First-principles data

With HSE06-D3(BJ) on r²SCAN+rVV10 geometries, we obtain for a bilayer of α-In2Se3-type Ga2Se3 (fourfold side up) on α-In2Se3-type Ga2Se3 (fourfold side down) midway between AbBcA BcAaB and AbBcA CaBbC stacking (registry given bottom first, anions in caps) (remark: not checked against measurements; sensitive to the layer spacing, which this method didn't relax) an energy relative to AbBcA BcAaB stacking of 34.81 meV per unit cell.
Calculations on a bilayer of α-In2Se3-type In2S3 (fourfold side up) on α-In2Se3-type In2S3 (fourfold side down) with its upper layer shifted 7/12 of the cell's long diagonal from AbBcA AbCcA stacking (sites lettered from the bottom, anions in capitals, AbBcA BcAaB is at 1/3) with r²SCAN+rVV10 (remark: not checked against measurements) yield an energy relative to AbBcA BcAaB stacking of 9.70 meV per unit cell and an interlayer spacing between the facing atomic planes of 3.082 Å.
Calculations on a bilayer of α-In2Se3-type Ga2S3 (fourfold side up) on α-In2Se3-type Ga2S3 (fourfold side down) with its upper layer shifted 5/12 of the cell's long diagonal from AbBcA AbCcA stacking (sites lettered from the bottom, anions in capitals, AbBcA BcAaB is at 1/3) with r²SCAN+rVV10 (remark: not checked against measurements) yield an energy relative to AbBcA BcAaB stacking of 8.44 meV per unit cell and an interlayer spacing between the facing atomic planes of 3.193 Å.